formula, symmetry, case, theory, result, lab value
Ca₃Mn₂O₇, "I4/mmm, tetragonal", -, r2SCAN, formation energy -2.72 eV atom⁻¹, -
SrCu₂Cd₂, "C2/m, monoclinic", -, r2SCAN, magnetic moment 0.00 μB/atom, -
YIn(PO₄)₂, "I-4m2, tetragonal", -, DD-r2SCANH with spin-orbit coupling, calculated bandgap 7.14 eV, -
Ti₂ReB₂, "P4/mbm, tetragonal", -, r2SCAN, shear modulus G 203 GPa; elastic modulus 484 GPa, -
Ca5Re2N6, C2/c, -, r2SCAN, magnetic moment 0.00 μB/atom, -
LaGaO3, Pm-3m, -, r2SCAN, shear modulus G 116 GPa; elastic modulus 291 GPa, -
Cr₂SiO₄, "Fddd, orthorhombic", -, r2SCAN+U, formation energy -2.38 eV atom⁻¹, -
Rb₂NiO₂, "I4/mmm, tetragonal", -, r2SCAN+U, bulk modulus 30 GPa, -
Ti₅Te₈, "C2/m, monoclinic", -, r2SCAN+rVV10, magnetic moment 0.00 μB/atom, -
wolframite-type MnMoO₄, -, -, G₀W₀@HSE06, spin-conserving Eg^dir (G0W0/HSE06) 2.98 eV; spin splitting of the conduction band edge (HSE06+G0W0) 0.00 eV; HSE06+G0W0 band gap 2.85 eV; exchange splitting of the valence band maximum from G0W0 on top of HSE06 0.00 eV, -
KCu₂Sb₂, "C2/m, monoclinic", -, r2SCAN, magnetic moment 0.00 μB/atom, -
(001) Ag₂SiS₃ surface, "P2₁/c, monoclinic", -, r2SCAN, surface formation energy 0.22 J/m2, -
Ca₄YSe₅, "R-3m, rhombohedral", -, r2SCAN, calculated bandgap 0.00 eV, -
Ge₃Se₄, "I222, orthorhombic", -, r2SCAN+rVV10, magnetic moment 0.00 μB/atom, -
wurtsalt ZnZrN₂, -, -, AFQMC on cohesion (with the RPA's size correction), cohesive energy from auxiliary-field quantum Monte Carlo 5.44 eV atom⁻¹; fraction of the cohesive energy due to electron correlation 44 %, -
wurtzite CuI, "P6₃mc, hexagonal", -, r2SCAN, crystallographic density Dx 5.79 g/cc; ΔE vs. competing phases 24 meV/atom; cohesive energy Ec 2.77 eV atom⁻¹, "CuI (F-43m): density 5.63 g/cm³ (298 K), cohesive energy 2.66 eV per atom (heats of formation)"
ZnMo₂O₄, "Fd-3m, cubic", start: HSE06, DFT (HSE06), HSE06 starting-point band gap for G0W0 2.44 eV, -
NbVNi, "Amm2, orthorhombic", -, r2SCAN, formation energy -0.18 eV atom⁻¹, -
perovskite CaHfO₃, -, "gap: HSE06, wavelength: 257, thickness: 500", "r2SCAN with independent particles and HSE06's gap, at 257 nm", sub-direct-gap refractive index n(257 nm) 2.17; birefringence at 257 nm (if below the direct band gap) 0.025, -
(31-1) Mn₅Co₂ surface, "C2/m, monoclinic", -, r2SCAN, work function φ 4.63 eV, -
ordered Mg₀.₅Hg₀.₅Te, "Pmn2₁, orthorhombic", -, AMSET (on r2SCAN's bands), electron drift mobility in the PV cell 294.3 cm²/(V s); μh in the photovoltaic cell 29.8 cm²/(V s), -
Ag4HfTe4, I-42m, -, r2SCAN, formation energy -0.37 eV atom⁻¹, -
MnPd₅Zn₂, "I4/mmm, tetragonal", -, r2SCAN, crystallographic density Dx 10.33 g/cc; ΔE vs. competing phases 1 meV/atom; cohesive energy Ec 3.84 eV atom⁻¹; DOS at the Fermi level 0.20 per eV per atom, -
Sr2VO(PO4)2, Cc, -, r2SCAN+U, formation energy -3.00 eV atom⁻¹, -
(0001) Sr₂NiCu surface, "P6₃/mmc, hexagonal", nonmagnetic calculation, r2SCAN+rVV10, work function φ 2.82 eV, -
damiaoite (PtIn₂), -, (211) facet, r2SCAN, work function φ 4.24 eV, -
HgCd₂, "I4/mmm, tetragonal", -, r2SCAN, shear modulus G 12 GPa; elastic modulus 33 GPa, -
CoSeO4·5H2O, P-1, -, r2SCAN+U, volume per atom 9.0 Å³ per atom, -
Cs₂SiI₆, "Fm-3m, cubic", -, r2SCAN+rVV10, bulk modulus 14 GPa, -
NbCu₂, "P6/mmm, hexagonal", compare: elements, BEEF-vdW, E_f (BEEF-vdW) 0.013 eV atom⁻¹; BEEF-vdW ensemble standard deviation of the formation energy 0.049 eV atom⁻¹, -
ScSbTe₃, "Pnma, orthorhombic", -, diffusion Monte Carlo on cohesion (with LDA's fixed nodes), DMC cohesive energy 3.549 eV atom⁻¹, -
Al2VO5, Pnnm, -, r2SCAN+U, volume per atom 11.5 Å³ per atom, -